Relaxed structures from a DFT study of these cases:
- an S vacancy with added 2 F near the interface of amorphous HfO2 on monolayer WS2
- an S vacancy near the interface of amorphous HfO2 on monolayer WS2

They can include metastable forms and reference structures, such as a clean host or a free molecule. Learned potentials proposed many of the starting structures, and made any amorphous part.

A periodic cell (F2H8Hf46O96S31W16, charge +2), relaxed in r2SCAN+rVV10:
199
Lattice="12.6808 0 0 0 10.9819 0 0 0 19.6542" pbc="T T T"
S 11.107 1.351 1.446
S 11.099 6.823 1.442
S 1.604 1.348 1.487
S 0.012 4.109 1.458
S 9.47 4.059 1.487
S 7.878 6.795 1.517
S 1.62 6.875 1.517
S 0.052 9.575 1.46
S 9.515 9.575 1.483
S 7.869 1.312 1.597
S 3.188 4.138 1.561
S 6.276 4.072 1.586
S 4.756 6.884 1.629
S 3.22 9.633 1.597
S 6.342 9.619 1.674
S 4.831 1.31 1.809
W 9.566 0.429 3.03
W 12.669 0.427 3.02
W 11.101 3.186 3.016
W -0.001 5.936 3.028
W 9.514 5.905 3.021
W 11.13 8.657 3
W 3.067 0.491 3.147
W 1.563 3.194 3.061
W 7.924 3.169 3.107
W 6.333 5.893 3.144
W 3.147 5.965 3.135
W 7.963 8.605 3.087
W 1.609 8.694 3.092
W 4.664 3.234 3.168
W 4.768 8.673 3.21
W 6.457 0.374 3.366
F 4.096 1.706 4.452
S 1.459 1.378 4.631
S 11.118 1.359 4.578
S 9.55 4.106 4.606
S 12.651 4.118 4.592
S 7.983 6.78 4.647
S 11.094 6.836 4.56
S 9.585 9.552 4.574
S 12.668 9.586 4.59
S 8.167 1.382 4.671
S 6.328 4.044 4.701
S 3.079 4.157 4.688
S 4.752 6.815 4.725
S 1.537 6.868 4.653
S 6.467 9.393 4.741
S 3.155 9.64 4.709
F 5.824 0.781 5.195
H 9.085 10.067 6.741
O 2.372 2.031 7.189
H 9.014 3.428 7.2
H 11.052 7.438 7.185
O 11.786 10.645 7.236
O 11.974 2.583 7.301
H 6.225 5.455 7.437
O 11.992 7.52 7.388
O 9.062 10.809 7.353
O 6.653 6.327 7.52
Hf 10.646 1.201 7.623
O 1.501 4.781 7.597
O 3.549 6.651 7.587
O 5.233 3.906 7.77
O 4.216 9.808 7.827
O 8.902 2.802 7.935
O 1.813 9.788 7.953
Hf 3.005 0.533 8.33
O 5.057 1.115 8.292
Hf 0.944 2.871 8.344
Hf 3.506 4.76 8.27
O 10.92 4.993 8.353
Hf 12.559 9.297 8.422
O 7.476 8.988 8.491
Hf 0.013 5.833 8.587
Hf 3.166 8.23 8.645
Hf 6.479 2.602 8.67
Hf 5.887 10.227 8.858
O 1.203 7.529 9.055
O 7.412 0.699 9.253
O 0.927 1.128 9.297
Hf 7.111 7.054 9.266
O 9.02 6.441 9.442
O 10.602 8.85 9.415
Hf 9 10.063 9.442
O 10.415 0.702 9.495
O 2.883 3.202 9.548
O 7.382 4.408 9.556
Hf 9.513 4.409 9.636
O 5.2 8.087 9.577
O 0.51 4.27 9.909
O 3.599 5.573 10.143
O 3.059 0.191 10.328
O 0.347 9.712 10.369
O 5.848 2.559 10.535
O 12.097 6.557 10.461
O 11.036 3.196 10.594
O 2.964 8.295 10.779
O 5.696 10.586 10.79
O 8.347 8.552 10.87
O 8.466 2.674 11.04
Hf 10.117 7.36 10.967
O 6.409 6.236 11.096
Hf 1.063 0.535 11.203
Hf 0.79 7.946 11.196
Hf 4.524 6.97 11.324
O 8.78 10.947 11.34
Hf 10.217 1.586 11.369
Hf 2.835 4.002 11.436
O 10.163 5.345 11.402
Hf 7.004 1.086 11.451
Hf 6.751 4.183 11.567
Hf 12.107 4.684 11.658
Hf 3.941 10.196 11.867
O 1.43 5.45 11.969
O 1.691 2.324 12.091
O 11.953 0.772 12.246
O 11.544 8.279 12.152
O 4.779 4.301 12.272
O 5.148 8.61 12.498
O 1.977 10.26 12.506
Hf 8.172 9.313 12.79
O 9.19 7.409 13.013
O 4.444 0.637 13.068
O 6.753 2.46 13.061
O 8.098 4.7 13.056
O 1.416 7.903 13.056
O 3.669 6.577 13.175
O 7.042 10.895 13.206
O 9.716 1.71 13.342
O 12.211 3.588 13.388
O 9.867 9.846 13.562
O 2.698 4.037 13.682
O 12.102 6.159 13.651
Hf 1.71 6.089 14.005
Hf 10.979 7.952 14.085
Hf 11.093 0.372 14.184
Hf 1.243 2.612 14.158
O 5.934 5.976 14.222
Hf 8.443 3.042 14.306
Hf 4.554 4.485 14.45
Hf 7.967 6.305 14.414
Hf 4.95 7.779 14.357
O 7.104 8.343 14.423
Hf 1.531 9.472 14.404
Hf 5.803 0.91 14.47
O 12.168 9.594 14.604
O 1.627 0.567 14.695
O 3.49 9.138 14.867
O 4.706 2.532 15.161
Hf 11.479 4.8 15.179
O 9.904 6.187 15.156
O 0.855 4.583 15.338
O 12.36 1.786 15.39
O 1.328 7.551 15.401
O 10.097 3.294 15.495
O 7.725 4.548 15.544
O 3.35 5.817 15.503
O 7.433 1.813 15.562
O 5.639 10.336 15.729
O 10.094 0.567 15.866
O 9.799 8.748 15.928
O 2.187 2.623 16.139
O 11.898 6.624 16.374
O 5.172 7.824 16.394
O 7.765 6.947 16.506
O 5.206 4.521 16.649
Hf 7.021 8.921 16.614
Hf 1.203 0.748 16.746
O 1.57 9.698 16.675
Hf 3.827 9.538 16.881
Hf 11.137 2.127 17.071
Hf 4.154 2.497 17.126
Hf 10.075 7.131 17.121
O 11.742 4.138 17.186
O 7.996 10.56 17.247
O 3.266 0.561 17.342
Hf 1.143 4.018 17.31
Hf 0.745 7.763 17.252
Hf 7.108 5.097 17.353
Hf 10.171 10.205 17.403
O 11.987 0.154 17.46
Hf 7.662 1.595 17.525
Hf 3.722 6.015 17.462
O 2.999 7.94 17.849
O 1.53 5.96 17.876
O 5.722 1.618 17.98
O 11.508 8.477 17.979
O 0.465 2.253 18.056
O 3.16 4.03 18.103
O 7.746 3.476 18.202
O 5.59 9.431 18.211
O 9.663 1.325 18.256
O 9.096 5.691 18.283
O 8.841 8.512 18.295
H 9.476 4.857 18.583
O 5.588 6.157 18.565
H 5.799 10.306 18.572
H 5.737 7.063 18.869
H 8.691 8.25 19.207

A periodic cell (F2H8Hf46O96S31W16, charge +2), relaxed in r2SCAN+rVV10:
199
Lattice="12.6808 0 0 0 10.9819 0 0 0 19.6542" pbc="T T T"
S 0.749 1.394 1.448
S 3.943 1.428 1.389
S 2.348 4.169 1.421
S 5.532 4.189 1.431
S 0.759 6.892 1.439
S 3.946 6.92 1.443
S 2.329 9.671 1.401
S 7.132 1.415 1.478
S 11.854 4.146 1.491
S 8.699 4.167 1.527
S 7.129 6.932 1.5
S 10.27 6.892 1.515
S 5.54 9.685 1.46
S 8.671 9.694 1.524
S 11.832 9.675 1.461
S 10.275 1.428 1.554
W 3.938 3.265 2.938
W 2.354 0.506 2.956
W 5.51 0.525 2.981
W 0.796 3.225 3.024
W 7.079 3.249 3.04
W 2.361 5.989 2.999
W 5.519 6.006 3.022
W 11.879 5.988 3.042
W 0.76 8.731 2.983
W 10.277 8.741 3.044
W 3.921 8.777 2.991
W 8.678 0.519 3.097
W 11.884 0.498 3.067
W 10.285 3.26 3.093
W 8.677 6.003 3.078
W 7.077 8.757 3.056
F 3.948 1.481 4.134
S 2.334 9.674 4.522
S 0.852 1.401 4.587
S 7.031 1.428 4.615
S 2.398 4.136 4.554
S 5.468 4.152 4.567
S 8.659 4.167 4.635
S 11.913 4.167 4.613
S 0.803 6.911 4.564
S 3.927 6.94 4.559
S 7.071 6.926 4.615
S 10.29 6.908 4.614
S 8.672 9.636 4.601
S 11.885 9.626 4.573
S 5.463 9.716 4.582
S 10.298 1.418 4.651
F 3.392 0.357 6.131
H 9.029 10.053 6.748
H 11.23 7.515 7.142
O 12.176 2.539 7.241
H 9.138 3.426 7.211
O 12.028 10.673 7.184
O 2.858 2.526 7.447
O 12.172 7.554 7.35
O 9.298 10.734 7.37
H 6.426 5.403 7.498
Hf 10.825 1.181 7.559
O 1.605 4.851 7.633
O 6.932 6.237 7.554
O 3.755 6.509 7.691
O 9.061 2.777 7.93
O 5.487 3.869 7.85
O 2.051 9.723 7.913
O 4.488 9.714 7.874
Hf 3.276 0.548 8.088
O 5.35 1.073 8.244
Hf 3.678 4.583 8.291
Hf 1.085 2.927 8.37
O 11.12 4.951 8.355
Hf 0.13 9.336 8.375
O 7.722 8.936 8.498
Hf 0.177 5.899 8.579
Hf 3.384 8.182 8.62
Hf 6.753 2.569 8.687
Hf 6.132 10.177 8.87
O 1.213 1.088 9.133
O 1.384 7.55 9.057
O 7.668 0.656 9.278
Hf 7.362 6.989 9.294
O 9.293 6.413 9.447
O 10.854 8.814 9.43
Hf 9.255 10.017 9.436
O 10.646 0.689 9.45
O 7.632 4.412 9.596
O 5.47 8.016 9.587
O 2.89 3.244 9.721
Hf 9.739 4.372 9.68
O 0.603 4.265 9.887
O 3.321 0.136 10.226
O 3.949 5.421 10.214
O 0.556 9.764 10.326
O 12.35 6.55 10.518
O 6.107 2.524 10.552
O 11.285 3.17 10.614
O 3.195 8.25 10.727
O 5.957 10.54 10.798
O 8.594 8.509 10.878
O 8.734 2.648 11.018
Hf 10.373 7.338 10.983
Hf 1.378 0.552 11.086
O 6.667 6.2 11.156
Hf 1.008 8.016 11.174
Hf 4.773 6.95 11.273
O 9.058 10.902 11.343
Hf 7.277 1.037 11.434
Hf 10.497 1.529 11.35
O 10.398 5.32 11.424
Hf 3.181 3.967 11.588
Hf 7.021 4.14 11.608
Hf 12.343 4.669 11.714
Hf 4.172 10.184 11.81
O 1.683 5.311 11.998
O 1.981 2.264 12.131
O 12.232 0.755 12.207
O 11.789 8.297 12.161
O 5.113 4.17 12.408
O 2.188 10.217 12.428
O 5.337 8.582 12.495
Hf 8.432 9.277 12.789
O 4.675 0.625 13.027
O 9.455 7.376 13.031
O 1.693 7.842 13.011
O 7.062 2.393 13.064
O 8.369 4.662 13.094
O 3.929 6.47 13.132
O 7.279 10.837 13.181
O 9.978 1.685 13.324
O 12.458 3.537 13.414
O 12.345 6.116 13.641
O 10.11 9.818 13.586
O 2.978 3.978 13.757
Hf 1.967 6.045 14.001
Hf 11.238 7.932 14.095
Hf 11.357 0.351 14.159
Hf 1.506 2.551 14.161
Hf 8.717 2.996 14.327
O 6.206 5.94 14.268
Hf 5.162 7.706 14.319
Hf 6.044 0.889 14.419
Hf 8.237 6.277 14.44
O 7.347 8.301 14.406
Hf 1.781 9.436 14.353
Hf 4.838 4.448 14.519
O 12.435 9.583 14.571
O 1.916 0.518 14.679
O 3.723 9.078 14.835
O 4.984 2.484 15.193
Hf 11.742 4.76 15.199
O 10.171 6.157 15.179
O 1.119 4.546 15.346
O 12.633 1.72 15.389
O 1.532 7.517 15.357
O 10.367 3.244 15.509
O 3.617 5.83 15.503
O 7.699 1.748 15.56
O 8.003 4.527 15.576
O 5.864 10.316 15.669
O 10.367 0.521 15.855
O 10.165 8.692 15.931
O 2.459 2.568 16.14
O 12.18 6.517 16.427
O 5.398 7.792 16.363
Hf 7.195 8.911 16.533
O 8.049 6.983 16.574
O 1.834 9.649 16.641
Hf 1.47 0.694 16.733
O 5.473 4.496 16.663
Hf 4.049 9.489 16.843
Hf 11.409 2.07 17.066
Hf 4.418 2.416 17.146
O 12.017 4.064 17.196
Hf 10.385 7.094 17.152
Hf 1.046 7.701 17.248
O 3.516 0.506 17.35
Hf 1.421 3.961 17.31
O 8.273 10.429 17.264
Hf 7.383 5.066 17.377
Hf 10.479 10.144 17.396
O 12.267 0.111 17.471
Hf 7.926 1.503 17.512
Hf 3.987 5.966 17.477
O 3.244 7.9 17.834
O 1.831 5.892 17.891
O 5.985 1.499 17.974
O 11.904 8.424 17.97
O 0.747 2.197 18.054
O 3.446 3.961 18.109
O 5.813 9.437 18.142
O 9.919 1.271 18.233
O 7.946 3.395 18.183
O 9.387 5.6 18.252
H 9.796 4.773 18.535
O 9.425 8.52 18.494
H 6.005 10.336 18.457
O 5.835 6.149 18.561
H 6.005 7.057 18.848
H 9.788 8.28 19.354

A periodic cell (F2H8Hf46O96S31W16, charge +1, net moment 1 μB), relaxed in r2SCAN+rVV10:
199
Lattice="12.6808 0 0 0 10.9819 0 0 0 19.6542" pbc="T T T"
S 7.845 1.186 1.499
S 11.063 1.187 1.495
S 0.02 3.896 1.541
S 9.479 3.946 1.472
S 6.256 3.981 1.54
S 7.841 6.729 1.522
S 11.063 6.665 1.477
S 9.445 9.43 1.528
S 12.658 9.406 1.515
S 1.576 6.628 1.569
S 6.242 9.475 1.634
S 1.588 1.142 1.679
S 3.16 3.899 1.655
S 4.667 6.722 1.65
S 3.114 9.457 1.706
S 4.601 1.145 1.842
W 7.896 3.05 3.043
W 9.455 5.784 3.036
W 11.052 8.49 3.049
W 12.58 0.248 3.107
W 9.463 0.294 3.05
W 11.054 3.025 3.055
W 12.627 5.739 3.082
W 6.312 5.804 3.127
W 1.497 8.433 3.136
W 7.853 8.538 3.122
W 6.371 0.329 3.169
W 1.533 2.991 3.205
W 4.8 3.081 3.193
W 3.126 5.725 3.198
W 4.691 8.511 3.241
W 3.003 0.192 3.434
F 5.351 1.565 4.485
S 7.977 1.25 4.648
S 10.991 1.209 4.623
S 9.475 3.963 4.602
S 11.02 6.666 4.604
S 9.487 9.429 4.607
S 12.583 3.947 4.669
S 6.403 4.008 4.686
S 1.482 6.61 4.707
S 4.739 6.647 4.75
S 7.919 6.707 4.658
S 12.58 9.38 4.651
S 6.307 9.487 4.749
S 1.295 1.185 4.763
S 3.162 3.881 4.769
S 3.003 9.2 4.783
F 3.683 0.552 5.27
H 9.054 10.081 6.722
H 11.081 7.479 7.146
O 2.399 2.127 7.244
H 8.979 3.448 7.18
O 11.807 10.67 7.244
O 11.98 2.597 7.309
O 9.069 10.816 7.344
H 6.218 5.479 7.44
O 12.011 7.553 7.391
O 6.65 6.348 7.528
Hf 10.651 1.216 7.586
O 1.5 4.809 7.606
O 3.557 6.659 7.606
O 5.249 3.928 7.777
O 4.246 9.814 7.813
O 8.876 2.834 7.927
O 1.834 9.813 7.934
O 5.098 1.133 8.243
Hf 3.036 0.559 8.266
Hf 3.507 4.761 8.271
O 10.936 5.012 8.349
Hf 0.942 2.899 8.367
Hf 12.585 9.328 8.423
O 7.494 9.004 8.487
Hf 0.022 5.865 8.58
Hf 3.186 8.252 8.638
Hf 6.51 2.635 8.66
Hf 5.909 10.245 8.843
O 1.22 7.558 9.054
O 7.431 0.722 9.246
O 0.928 1.143 9.288
Hf 7.126 7.067 9.265
O 9.043 6.475 9.432
O 10.623 8.884 9.42
Hf 9.016 10.09 9.431
O 10.412 0.74 9.47
O 2.893 3.247 9.588
Hf 9.527 4.44 9.63
O 7.394 4.459 9.556
O 5.221 8.112 9.578
O 0.522 4.313 9.92
O 3.624 5.607 10.146
O 3.087 0.214 10.277
O 0.375 9.738 10.37
O 5.868 2.588 10.522
O 12.106 6.59 10.455
O 11.052 3.232 10.589
O 2.982 8.329 10.772
O 5.722 10.613 10.775
O 8.364 8.582 10.867
O 8.483 2.706 11.016
Hf 10.135 7.396 10.961
O 6.428 6.271 11.107
Hf 1.091 0.573 11.188
Hf 0.81 7.968 11.191
Hf 10.236 1.615 11.345
Hf 4.542 7.005 11.318
O 8.799 10.977 11.33
Hf 7.023 1.115 11.436
Hf 2.855 4.052 11.445
O 10.175 5.378 11.398
Hf 6.767 4.212 11.563
Hf 12.12 4.722 11.655
Hf 3.961 10.234 11.834
O 1.441 5.503 11.97
O 1.713 2.357 12.094
O 11.565 8.31 12.146
O 11.974 0.807 12.22
O 4.803 4.327 12.279
O 5.157 8.653 12.492
O 2.01 10.306 12.496
Hf 8.193 9.35 12.781
O 4.474 0.678 13.035
O 6.781 2.492 13.046
O 8.115 4.735 13.048
O 9.21 7.446 13.008
O 1.441 7.946 13.05
O 3.69 6.609 13.171
O 7.064 10.931 13.196
O 9.738 1.752 13.32
O 12.234 3.628 13.384
O 9.889 9.886 13.544
O 2.713 4.082 13.686
O 12.122 6.2 13.655
Hf 1.724 6.131 14.005
Hf 10.997 7.993 14.079
Hf 11.115 0.416 14.164
Hf 1.264 2.651 14.154
O 5.952 6.018 14.22
Hf 8.464 3.077 14.297
Hf 4.968 7.822 14.35
Hf 7.987 6.343 14.407
O 7.123 8.38 14.412
Hf 1.551 9.516 14.393
Hf 5.818 0.949 14.452
Hf 4.571 4.531 14.452
O 12.19 9.64 14.584
O 1.655 0.607 14.686
O 3.5 9.165 14.864
O 4.722 2.569 15.149
O 9.925 6.222 15.149
Hf 11.498 4.836 15.181
O 0.874 4.623 15.338
O 12.382 1.822 15.376
O 1.326 7.594 15.394
O 7.447 1.852 15.549
O 10.116 3.329 15.483
O 7.745 4.586 15.533
O 3.365 5.866 15.502
O 5.649 10.368 15.696
O 10.114 0.605 15.839
O 9.837 8.778 15.901
O 2.208 2.663 16.132
O 11.916 6.643 16.388
O 5.187 7.863 16.387
O 7.786 6.988 16.492
O 5.224 4.561 16.635
Hf 7.028 8.959 16.606
Hf 1.221 0.786 16.738
O 1.585 9.736 16.667
Hf 3.839 9.576 16.872
Hf 11.156 2.158 17.06
Hf 4.173 2.535 17.119
Hf 10.094 7.17 17.116
O 11.761 4.165 17.181
O 8.012 10.598 17.203
O 3.285 0.6 17.326
Hf 1.163 4.053 17.308
Hf 7.132 5.135 17.345
Hf 0.758 7.799 17.25
O 12.004 0.188 17.439
Hf 10.19 10.243 17.375
Hf 7.68 1.629 17.513
Hf 3.74 6.054 17.463
O 3.012 7.979 17.84
O 1.55 5.997 17.866
O 5.739 1.649 17.966
O 0.487 2.283 18.043
O 11.522 8.517 17.965
O 3.182 4.071 18.092
O 9.68 1.356 18.23
O 7.762 3.509 18.184
O 5.598 9.496 18.183
O 9.112 5.724 18.263
O 8.857 8.562 18.266
O 5.613 6.184 18.548
H 5.796 10.375 18.544
H 9.493 4.908 18.61
H 5.769 7.057 18.93
H 8.734 8.364 19.199

A periodic cell (F2H8Hf46O96S31W16, charge +1, net moment 1 μB), relaxed in r2SCAN+rVV10:
199
Lattice="12.6808 0 0 0 10.9819 0 0 0 19.6542" pbc="T T T"
S 11.119 1.355 1.437
S 0.024 4.112 1.446
S 11.111 6.822 1.431
S 0.065 9.578 1.447
S 1.618 1.352 1.474
S 9.483 4.061 1.479
S 7.889 6.798 1.51
S 1.633 6.878 1.505
S 9.527 9.578 1.473
S 7.88 1.316 1.588
S 3.204 4.142 1.551
S 6.288 4.075 1.582
S 4.768 6.892 1.623
S 3.234 9.639 1.584
S 6.355 9.625 1.663
S 4.846 1.314 1.798
W 0.003 0.432 3.009
W 9.578 0.432 3.023
W 11.115 3.187 3.011
W 0.016 5.939 3.019
W 9.527 5.907 3.015
W 11.143 8.658 2.99
W 3.081 0.493 3.136
W 1.575 3.2 3.05
W 7.937 3.173 3.103
W 6.346 5.899 3.139
W 3.159 5.967 3.126
W 7.975 8.609 3.08
W 1.621 8.698 3.08
W 4.677 3.237 3.164
W 4.781 8.683 3.203
W 6.474 0.377 3.36
F 4.102 1.71 4.449
S 1.468 1.379 4.622
S 11.131 1.359 4.572
S 9.564 4.107 4.604
S 12.666 4.122 4.588
S 7.996 6.784 4.642
S 11.107 6.838 4.553
S 1.55 6.873 4.646
S 0.003 9.589 4.58
S 9.599 9.554 4.566
S 8.18 1.384 4.668
S 6.34 4.049 4.699
S 3.09 4.161 4.685
S 4.762 6.821 4.72
S 6.478 9.399 4.737
S 3.164 9.646 4.703
F 5.833 0.79 5.197
H 9.021 10.058 6.725
H 11.08 7.432 7.13
O 2.373 2.028 7.221
H 8.976 3.412 7.192
O 11.959 2.572 7.326
O 11.786 10.637 7.251
H 6.209 5.443 7.433
O 12.004 7.51 7.397
O 9.053 10.783 7.357
O 6.638 6.313 7.531
Hf 10.633 1.185 7.602
O 1.493 4.766 7.612
O 3.543 6.631 7.609
O 5.225 3.89 7.784
O 4.21 9.792 7.835
O 8.874 2.797 7.938
O 1.808 9.774 7.967
Hf 2.999 0.523 8.335
O 5.052 1.1 8.3
Hf 3.495 4.739 8.279
Hf 0.937 2.854 8.351
O 10.913 4.982 8.362
Hf 12.555 9.286 8.427
O 7.467 8.969 8.495
Hf 0.006 5.819 8.592
Hf 6.474 2.59 8.669
Hf 3.16 8.215 8.652
Hf 5.88 10.211 8.86
O 1.199 7.512 9.07
O 7.404 0.681 9.257
O 0.922 1.113 9.309
Hf 7.101 7.034 9.27
O 9.013 6.428 9.444
O 10.597 8.838 9.425
Hf 8.993 10.049 9.437
O 10.393 0.699 9.481
O 2.879 3.194 9.575
O 7.372 4.402 9.564
Hf 9.504 4.395 9.636
O 5.194 8.073 9.586
O 0.501 4.258 9.921
O 3.591 5.563 10.155
O 3.054 0.181 10.337
O 0.341 9.699 10.377
O 5.844 2.544 10.537
O 12.087 6.544 10.467
O 11.025 3.185 10.599
O 2.958 8.287 10.787
O 5.688 10.57 10.794
O 8.338 8.537 10.873
O 8.458 2.659 11.037
Hf 10.109 7.348 10.967
O 6.402 6.223 11.107
Hf 1.059 0.524 11.21
Hf 0.782 7.932 11.201
Hf 4.517 6.959 11.327
O 8.773 10.931 11.338
Hf 6.998 1.071 11.448
Hf 10.209 1.57 11.36
Hf 2.827 3.995 11.444
O 10.153 5.333 11.405
Hf 6.743 4.167 11.57
Hf 12.097 4.672 11.66
Hf 3.933 10.181 11.871
O 1.416 5.442 11.979
O 1.683 2.31 12.103
O 11.943 0.759 12.241
O 11.536 8.264 12.155
O 4.773 4.279 12.281
O 5.141 8.598 12.506
O 1.97 10.244 12.512
Hf 8.161 9.298 12.79
O 9.18 7.394 13.015
O 4.435 0.621 13.074
O 6.749 2.443 13.06
O 8.092 4.685 13.056
O 1.409 7.89 13.061
O 3.66 6.562 13.174
O 7.034 10.881 13.206
O 9.707 1.697 13.336
O 12.204 3.578 13.392
O 9.855 9.833 13.557
O 2.688 4.027 13.693
O 12.094 6.15 13.663
Hf 1.698 6.076 14.011
Hf 10.966 7.941 14.088
Hf 11.082 0.361 14.18
Hf 1.233 2.599 14.164
O 5.925 5.962 14.22
Hf 8.436 3.026 14.306
Hf 7.959 6.291 14.416
Hf 4.938 7.762 14.361
O 7.095 8.327 14.424
Hf 1.519 9.458 14.409
Hf 5.796 0.894 14.472
Hf 4.545 4.472 14.455
O 12.157 9.584 14.599
O 1.62 0.551 14.697
O 3.475 9.116 14.872
O 4.695 2.514 15.158
Hf 11.469 4.785 15.188
O 9.897 6.174 15.158
O 0.846 4.569 15.345
O 12.349 1.771 15.386
O 1.303 7.538 15.406
O 10.087 3.279 15.493
O 7.715 4.534 15.54
O 3.343 5.816 15.502
O 7.425 1.798 15.561
O 5.625 10.317 15.722
O 10.084 0.55 15.857
O 9.8 8.728 15.92
O 2.176 2.607 16.139
O 11.889 6.59 16.398
O 5.161 7.808 16.395
O 7.756 6.932 16.503
O 5.195 4.506 16.639
Hf 7.006 8.902 16.619
Hf 1.191 0.733 16.748
O 1.558 9.682 16.678
Hf 3.816 9.522 16.884
Hf 11.125 2.107 17.071
Hf 4.144 2.48 17.124
Hf 10.068 7.118 17.126
O 11.731 4.113 17.189
O 7.984 10.541 17.229
O 3.255 0.545 17.338
Hf 1.132 4 17.316
Hf 0.733 7.745 17.262
Hf 7.103 5.079 17.353
Hf 10.161 10.191 17.398
O 11.976 0.137 17.453
Hf 7.653 1.574 17.526
Hf 3.713 5.999 17.465
O 2.986 7.924 17.845
O 1.525 5.942 17.876
O 5.711 1.601 17.97
O 11.497 8.468 17.973
O 0.456 2.232 18.053
O 3.152 4.014 18.093
O 9.652 1.302 18.245
O 7.741 3.455 18.189
O 5.576 9.416 18.206
O 9.085 5.671 18.268
O 8.831 8.502 18.287
H 9.465 4.852 18.609
O 5.579 6.123 18.555
H 5.783 10.282 18.589
H 5.732 7.003 18.924
H 8.691 8.275 19.211
